Calculations on CoF4 (R-3) with r²SCAN+U yield a mean atomic volume of 13.0 Å³ per atom.